Simulation summary

| formula | case | theory | remark | desorption energy of the volatile etch product [eV] |
|---|---|---|---|---|
| amorphous Al2O3 with 7.2 F per nm² | reaction Al(hfac)* + 2 F* → Al vacancy + AlF2(hfac)(g) at a top Al atom (originally bonded to 2 O and 2 F), 1.11 nm² cell | r2SCAN+rVV10 | not checked against measurements; one patch of a glass that a learned potential made; the surface is metastable, as it has a lower form | 3.01 |
| uncovered amorphous HfO2 surface | reaction Hf(HCOO)4* + 4 H* (on O) → Hf vacancy holding 4 H + Hf(HCOO)4(g) at a top Hf atom (originally bonded to 5 O), cell area 1.19 nm² | ωB97M-V//r2SCAN+rVV10 | not checked against measurements; a state may be metastable; one patch of a glass that a learned potential made | 3.65 |
| fluorinated β-Ga2O3 (010) surface with an F coverage of 11.6 nm⁻² | reaction Ga(CH3)2* + F* → Ga vacancy + GaF(CH3)2(g) at a top Ga atom (originally bonded to 3 F and 2 O), cell area 1.37 nm² | RPBE//r2SCAN+rVV10 | not checked against measurements; a state may be metastable; the surface is metastable, as it has a lower form | 2.05 |
| HfF4(100) | reaction Hf(HCOO)* + 3 F* → Hf vacancy + HfF3(HCOO)(g) at a top Hf atom (originally bonded to 6 F), cell area 1.52 nm² | r2SCAN+rVV10 | not checked against measurements | 4.35 |